{"formula": "hydrogenated amorphous silicon carbide (SiC:H) with 42% H (modelled as Si40C44H60)", "case": "reaction Si-Si + H2S → Si-SH + H-Si of one molecule with one Si-Si bond, at one 2.21 Å bond picked for a low transition state, with the attacked Si bonded to 1 H, 2 C and 1 Si, and the leaving Si to 3 C and 1 Si at angles of 88°, 100° and 115° to the bond", "xc": "r2SCAN+rVV10", "remark": "the glass is a bond-switching model; other bonds change too; the attacked bond doesn't fully break", "ZPE correction to the barrier measured from the separated reactants (free gas and empty glass) [eV]": 0.00, "ZPVE contribution to the reaction energy ΔEr (w.r.t. the gas-phase reactant and guest-free glass) [eV]": 0.11}
{"formula": "gaseous Sc(NH2)(OiPr)2", "case": "name: amidodiisopropoxoscandium", "xc": "G0W0@ωB97X-D3(BJ)//ωB97X-D3(BJ)", "remark": "not checked against measurements", "negative of the energy of occupied level 13 relative to vacuum, counted from the highest, degenerate levels grouped [eV]": 22.4, "negative of the energy of occupied level 14 relative to vacuum, counted from the highest, degenerate levels grouped [eV]": 24.1, "negative of the energy of occupied level 15 relative to vacuum, counted from the highest, degenerate levels grouped [eV]": 24.9, "negative of the energy of occupied level 16 relative to vacuum, counted from the highest, degenerate levels grouped [eV]": 29.5, "negative of the energy of occupied level 17 relative to vacuum, counted from the highest, degenerate levels grouped [eV]": 38.3}
{"formula": "non-crystalline Ga-Zn oxide of metal composition Ga:Zn = 2:1", "case": "Ga atom (neighbours O at 1.80, 1.86, 1.86 and 1.98 Å; nearest metal Ga at 2.99 Å; 2.76 Å from the defect) at an O vacancy (charge +2; the missing O was bonded to 2 Ga and 1 Zn; nearest metals Zn at 1.9 Å, Ga at 2.5 Å, Ga at 2.8 Å, Ga at 2.8 Å and Ga at 3.2 Å)", "xc": "HSE06 on r2SCAN geometries", "remark": "such values missed their lab check; a learned potential made the glass", "⁷¹Ga QCC (C_Q) [MHz]": 23.3, "electric field gradient asymmetry parameter": 0.76}
{"formula": "densified amorphous SiO2", "case": "reaction Si-O + NH3 → Si-NH2 + H-O of one molecule with one Si-O bond, at one 1.63 Å bond picked for a low product, with the attacked Si bonded to 4 O, and the leaving O to 2 Si at an angle of 138° to the bond", "xc": "r2SCAN+rVV10", "remark": "not checked against measurements; the glass is a bond-switching model; other bonds change too", "encounter complex energy relative to the infinitely separated molecule and glass [eV]": 0.27}
{"formula": "non-crystalline In-Zn oxide of metal composition In:Zn = 1:3", "case": "Zn atom (bonded to 4 O; 3.39 Å from the defect) at an O vacancy (charge +2; the missing O was bonded to 2 In and 1 Zn; nearest metals In at 2.4 Å, In at 2.4 Å, Zn at 2.7 Å, Zn at 3.0 Å and Zn at 3.4 Å)", "xc": "DFT-r2SCAN", "remark": "such values missed their lab check; a learned potential made the glass", "⁶⁷Zn quadrupolar coupling constant C_Q [MHz]": 22.0, "electric field gradient asymmetry parameter": 0.09}
{"formula": "V2N", "sg": "P-31m", "case": "iron in an interstitial position (Fe_i)", "xc": "DFT-r2SCAN", "partial charge on iron from Bader analysis [e]": -1.18, "local magnetic moment on Fe [μ_B]": 0, "trace of the relaxation volume tensor [Å3]": 12.9, "shortest Fe-V interatomic distance [Å]": 2.02}
{"formula": "reaction Co(tmeda)Cl2* → Co(tmeda)Cl* + Cl* on Co(0001)", "case": "tmeda: tetramethylethylenediamine", "xc": "rev-vdW-DF2", "remark": "this method missed its lab check; the path may not begin at the reactant's pose; it probably has a faster way to split; no saddle was found on the path; further bonds break past the saddle", "peak energy of the proposed reaction pathway with respect to the gaseous reactant [eV]": -3.01}
{"formula": "gaseous NbH(OiPr)2", "case": "name: hydridodiisopropoxoniobium", "xc": "ωB97M-V//ωB97X-D3(BJ)", "remark": "not checked against measurements", "AIE [eV]": 6.36}
{"formula": "an antiparallel bilayer of Bi2Te3 sliding from AbCaB CbAcB to AbCaB AcBaC stacking", "case": "sites lettered from the bottom, anions in capitals", "xc": "optB86b-vdW", "remark": "not checked against measurements; sensitive to the choice of valence shells", "shear domain-wall energy per unit length in the FK model [eV/nm]": 0.897, "energy per unit length of a tensile strain soliton (FK model) [eV/nm]": 1.485, "tensile domain wall width (Frenkel-Kontorova model) [nm]": 5.05}
{"formula": "pristine Ir(111)", "case": "ordered monolayer of the alkyne C20H38 (R-C≡CH → RCC* + ½ H2, R = octadecyl), 3.93 molecules/nm², 1 per cell", "xc": "optB88-vdW on rev-vdW-DF2 geometries", "remark": "this kind of calculation missed its lab check; such changes were mostly too negative; noisy by about 0.05 eV", "coating-induced work function change [eV]": -1.83}
{"formula": "elementary step Hf(NH)Cl2* → Hf(NH)Cl* + Cl* at the Hf/N-terminated (100) surface of HfN", "xc": "optB88-vdW//rev-vdW-DF2", "remark": "the same calculation in rev-vdW-DF2 missed its lab check", "activation energy from the adsorbed reactant [eV]": 0.44}
{"formula": "bixbyite In2O3", "sg": "Ia-3", "case": "magnesium–nitrogen defect pair (Mg_In–N_O), charge +1, spin 1/2, on the In site with 6 O at a mean 2.19 Å, about C1 symmetry, nucleus: Mg with 5 O at 2.02 to 2.12 Å and 1 N at 2.34 Å, part of the defect, 2.34 Å from the atom with the most spin", "xc": "DFT-HSE06", "remark": "the isotropic part lacks core polarization", "²⁵Mg HFC principal component Aii (smallest in magnitude) [MHz]": 4.23, "principal value of A(²⁵Mg) with the second-largest magnitude [MHz]": 4.99, "largest-magnitude ²⁵Mg A-tensor eigenvalue [MHz]": 5.31}
{"formula": "amorphous Hf2Si2O5N2", "case": "reaction Si-O + H2 → Si-H + H-O of one molecule with one Si-O bond, at one 1.66 Å bond picked as typical, with the attacked Si bonded to 2 O and 2 N, and the leaving O to 1 Si and 2 Hf at angles of 92° and 97° to the bond", "xc": "r2SCAN on r2SCAN+rVV10 geometries", "remark": "barely checked against measurements; a learned potential made the glass; other bonds change too; probably about 0.2 eV too low, to judge by coupled cluster on molecules; the search is unsure in glasses with a metal; the highest of 2 saddles", "E(TS) − E(free molecule) − E(empty glass) [eV]": 3.15, "ΔE‡ relative to the molecule's lowest minimum beside the bond [eV]": 2.11}
{"formula": "cluster of 5 iron atoms on an octahedrally coordinated (1T) PtSe2 monolayer", "case": "lowest total energy among the structures sampled, no cluster-surface reaction", "xc": "rev-vdW-DF2", "remark": "the same calculation in r2SCAN+rVV10 missed its lab check; rests on an intact structure that is metastable against reacting with the surface", "average adatom–adatom binding energy per atom of the cluster, isolated-adatom reference (positive = attractive) [eV]": 0.82, "energy per atom above the bulk-metal reference [eV]": 1.87, "binding energy per atom relative to free atoms (positive = bound) [eV]": 3.16}
{"formula": "reaction of adsorbed MeCp with adsorbed O to give cyclo[C(CH2)CHCHCHCH]* and OH* on Rh(100)", "xc": "harmonic transition-state theory on optB88-vdW//rev-vdW-DF2", "remark": "the same calculation in rev-vdW-DF2 missed its lab check on barriers", "lg(kf/s⁻¹) at 200 °C, site-normalised, unit coverages": 4.5, "lg(kf/s⁻¹) at 300 °C, site-normalised, unit coverages": 5.8, "lg(kf/s⁻¹) at 400 °C, site-normalised, unit coverages": 6.7, "log10 of the reverse rate constant in s⁻¹ at 300 °C, per site at unit coverages": 3.6}
{"formula": "GeS2 in non-crystalline form", "case": "one H2O molecule, at one cell's bottleneck, in a ring of 9 Ge and 9 S atoms, centred 2.72 Å from the nearest atom of the undisturbed glass, closest contact H to S 2.31 Å, at the transition state", "xc": "r2SCAN+rVV10", "remark": "a learned potential made the glass; a lower path may be missing", "maximum guest harmonic frequency in the frozen-host approximation [cm-1]": 3800, "2nd highest harmonic frequency from the guest-only partial Hessian [cm-1]": 3670, "3rd highest harmonic frequency of the guest (host atoms fixed) [cm-1]": 1600, "4th highest harmonic vibrational wavenumber of the guest in the rigid glass [cm-1]": 370, "5th highest harmonic vibrational wavenumber of the guest in the rigid glass [cm-1]": 290, "6th highest harmonic vibrational wavenumber of the guest in the rigid glass [cm-1]": 210}
{"formula": "amorphous In-Ga-Zn oxide (In:Ga:Zn = 1:3:6)", "case": "Ga atom (bonded to 4 O; 3.96 Å from the defect) at an O vacancy holding one H (charge -1; as H on metal; the missing O was bonded to 1 Ga and 3 Zn; nearest metals Zn at 1.9 Å, Zn at 2.0 Å, Ga at 2.1 Å, Zn at 2.7 Å and Ga at 2.8 Å)", "xc": "DFT-r2SCAN", "remark": "such values missed their lab check; a learned potential made the glass; metals trap two of the electrons, and in HSE06 such forms are almost never as stable as charge +1", "⁷¹Ga QCC (C_Q) [MHz]": 21.0, "electric field gradient asymmetry parameter": 0.24}
{"formula": "rock salt GaN with As on 2.08% of the anion sites", "case": "stress-free, Ga48N47As cell", "xc": "HSE06 on r2SCAN+rVV10 geometries", "remark": "this method missed its lab check", "computed band gap (counting any defect levels) [eV]": 1.24}
{"formula": "gaseous MnCp(CO)(NH3)⁺", "case": "cation of: ammine(carbonyl)(cyclopentadienyl)manganese", "xc": "ωB97M-V//ωB97X-D3(BJ)", "remark": "a ground state's spin is unsure", "GS spin multiplicity": 6}
{"formula": "bare TiN(100)", "case": "Ti atom (bonded to 4 Br, and to N of the surface) of intact adsorbed TiBr4, coverage 0.86 per nm²", "xc": "PBEsol ΔSCF on r2SCAN+rVV10 geometries", "remark": "its lab check passed, but had no case like this; less sure for a transition metal in a compound", "Ti 2p3/2 binding energy shift relative to the substrate peak [eV]": -0.03}
{"formula": "rutile TiO2", "sg": "P42/mnm", "case": "cobalt on the titanium site (Co_Ti), spin magnetic moments of 2 and 1 μB in charge states +1 and 0, respectively", "xc": "DFT-r2SCAN", "remark": "one charge is never the lowest (negative U); the same atoms are lower as another defect; one charge would lose its carrier to a band; depends on the cell's size; from an extrapolated curve; such values missed their lab check", "Franck–Condon shift dFC in charge state +1, from the geometry of charge state 0 [eV]": 0.62, "HR factor, q = +1, starting at the q = 0 geometry": 19}
{"formula": "elementary step RuHCl(CO)3* → RuCl(CO)3* + H* at the Al/Ru-terminated (110) surface of RuAl", "xc": "harmonic transition-state theory on r2SCAN+rVV10//rev-vdW-DF2", "remark": "the same calculation in rev-vdW-DF2 missed its lab check on barriers; the slab's lower magnetic state isn't used", "log₁₀ of the forward rate constant kf (s⁻¹) at 200 °C": 12.6, "log₁₀ of the forward rate constant kf (s⁻¹) at 300 °C": 12.9, "log₁₀ of the forward rate constant kf (s⁻¹) at 400 °C": 13.1, "log10 of the reverse rate constant in s⁻¹ at 300 °C, per site at unit coverages": 6.9}
{"formula": "interstitial oxygen near the interface between amorphous HfO2 and the underlying amorphous InGa3Zn2O8", "case": "2.5 Å into the amorphous HfO2 layer from interface #1, charge-+2 geometry bonded to 2 Hf + 1 O, charge--2 geometry bonded to 3 Hf + 1 Zn", "xc": "DFT-HSE06", "remark": "one site in one model; the defect moves or rebonds away from this site; this method missed its lab check", "A_iso(17O) of the atom with the highest spin population, q = +1 [MHz]": -45.3}
{"formula": "wurtzite GaN", "case": "boron–scandium defect pair (B_Ga–Sc_Ga), charge +1, spin 1/2, about Cs symmetry, nucleus: Ga with 4 N at 1.92 to 1.94 Å, 1.94 Å from the atom with the most spin, mean of 2 alike", "xc": "DFT-HSE06", "⁶⁹Ga quadrupole coupling constant [MHz]": 13.1, "asymmetry parameter η": 0.66, "net unpaired spin inside the atomic Voronoi polyhedron [electrons]": -0.005, "s-orbital spin population in the atom's PAW sphere [electrons]": -0.006, "p-projected spin magnetization within the atom's PAW sphere [electrons]": -0.010, "d contribution to the site's PAW-sphere spin magnetisation [electrons]": 0.009}
{"formula": "amorphous InGaZnO4 cooled from the melt at 270 K/ps", "case": "O atom (neighbours Ga at 1.84 Å (which has 4 O), In at 2.09 Å (4 O), In at 2.17 Å (5 O); 3.3 Å from the defect) at an O vacancy holding one H (charge 0; as H on metal; the missing O was bonded to 2 In, 1 Ga and 1 Zn; nearest metals In at 2.1 Å, Zn at 2.2 Å, In at 2.3 Å, Ga at 3.2 Å and Ga at 3.4 Å)", "xc": "DFT-r2SCAN", "remark": "not checked against measurements; a learned potential made the glass; it may ionize in a larger cell; this form is never the stable one in HSE06", "¹⁷O isotropic hfcc [MHz]": -107, "¹⁷O HFC tensor principal value of least magnitude [MHz]": -92.0, "oxygen-17 principal hyperfine parameter A of intermediate magnitude [MHz]": -93.0, "largest-magnitude principal component of the oxygen-17 hyperfine interaction [MHz]": -135}
{"formula": "amorphous In-Ga-Zn oxide (In:Ga:Zn = 5:1:6)", "case": "Ga atom (with a share of the trapped electrons; neighbours O at 1.91, 1.92 and 2.02 Å; nearest metal Zn at 2.54 Å; 1.55 Å from the defect) at an O vacancy with one H 2.7 Å away (charge -1; as H on metal; the missing O was bonded to 1 In, 1 Ga and 1 Zn; the metals nearest to the vacant site are Ga at 1.6 Å, Zn at 1.7 Å, In at 2.3 Å, Zn at 3.2 Å and Zn at 3.7 Å)", "xc": "DFT-r2SCAN", "remark": "such values missed their lab check; a learned potential made the glass; it may ionize in a larger cell; metals trap two of the electrons, and in HSE06 such forms are almost never as stable as charge +1", "⁷¹Ga QCC (C_Q) [MHz]": -26.1, "electric field gradient asymmetry parameter": 0.84}
{"formula": "the reaction Ru(dmbd)* → Ru(CH3C(CH)C(CH2)CH3)* + H* on Ru/Si-terminated CsCl-type RuSi(110) precovered with 14.4 Si per nm²", "case": "0.97 nm² cell, dmbd: 2,3-dimethylbutadiene", "xc": "rev-vdW-DF2", "remark": "this method missed its lab check on clean surfaces' barriers; the barrier may be too high, as the path starts above the reactants' lowest state; the surface itself rearranges; the layer rearranges into a higher form than its reference, and a lower one may exist; the barrier may be too low, as DFT didn't follow the whole path", "activation energy from the adsorbed reactant [eV]": 1.93}
{"formula": "surface reaction CH3CH2I* → C2H5* + I* over Mo(110) in the presence of 2.3 adsorbed acac groups per nm²", "case": "1.75 nm² cell, acac: acetylacetonate", "xc": "optB88-vdW//rev-vdW-DF2", "remark": "the same calculation in rev-vdW-DF2 missed its lab check on clean surfaces' barriers; the layer has a lower arrangement that the search missed", "activation energy from the adsorbed reactant [eV]": 0.71}
{"formula": "transfer of the cyclo[CCHCHCHCH] ligand from adsorbed Ni(cyclo[CCHCHCHCH])(CH2CHCH2) to the Al/Ni-terminated NiAl(110) surface to leave adsorbed Ni(CH2CHCH2)", "xc": "harmonic transition-state theory on optB88-vdW//rev-vdW-DF2", "remark": "the same calculation in rev-vdW-DF2 missed its lab check on barriers; an adsorbate's ring lies on the surface, and has nearly left its metal", "log₁₀ of the forward rate constant kf (s⁻¹) at 200 °C": 7.2, "log₁₀ of the forward rate constant kf (s⁻¹) at 300 °C": 8.3, "log₁₀ of the forward rate constant kf (s⁻¹) at 400 °C": 9.1}
{"formula": "monoclinic HfO2", "sg": "P21/c", "case": "Al on Hf's site next to interstitial Li, charge 0", "xc": "DFT-r2SCAN", "remark": "such values missed their lab check", "ΔEB(O 1s) relative to the perfect crystal (initial state, mean of 2 atoms 1.6 Å from the defect centre) [eV]": -0.11, "defect-induced change in the 1s binding energy of one oxygen atom 1.8 Å from the center of the defect (initial-state model, relative to the perfect crystal) [eV]": -0.25, "initial-state chemical shift of the oxygen 1s binding energy, referenced to the perfect host, for the atom with the 3rd highest value among 3 distinct kinds located 2.7 Å from the centre of the defect [eV]": -0.70, "initial-state O 1s core-level shift (ΔBE) from pristine bulk for one atom in the shell 2.7 Å from the defect center, ranked 2nd of the shell's 3 site classes by decreasing value [eV]": -0.11, "oxygen 1s initial-state core-level shift (CLS) in binding energy with respect to the pristine crystal, for the one atom with the highest value among 3 inequivalent types 2.7 Å from the center of the defect [eV]": -0.03, "O 1s binding energy shift from the defect-free crystal in the initial-state approximation, for one atom 2.8 Å from the defect centre (lower value of 2 site types at this distance) [eV]": -0.16}
{"formula": "wurtzite ZnO:Y with 4.17% cation-site substitution and 2.08% of cation sites vacant for charge compensation", "case": "cell and ions relaxed to zero stress, single Zn45Y2O48 SQS cell", "xc": "DFT-PBEsol", "remark": "the same calculation in r2SCAN+rVV10 missed its lab check", "ε∞ perpendicular to c": 5.01, "ε∞ (E ∥ c)": 5.07}
{"formula": "a-In–Ga–Zn–O with cation ratio In:Ga:Zn = 1:2:1", "case": "Zn atom (bonded to 5 O; 3.97 Å from the defect) at an O vacancy (charge 0; the missing O was bonded to 1 In and 2 Ga; nearest metals Ga at 1.6 Å, In at 1.9 Å, Ga at 2.4 Å, Zn at 2.8 Å and In at 3.6 Å)", "xc": "DFT-r2SCAN", "remark": "such values missed their lab check; a learned potential made the glass", "⁶⁷Zn quadrupolar coupling constant C_Q [MHz]": 12.1, "electric field gradient asymmetry parameter": 0.84}